Computed values

C₉H₂₀Cl₂O₄Ti (P1̄, no. 2)
functional: r2SCAN+rVV10
energy above hull (E_hull): 107 meV/atom
energy of cohesion: 4.32 eV per atom
D_calc: 1.55 g/cm3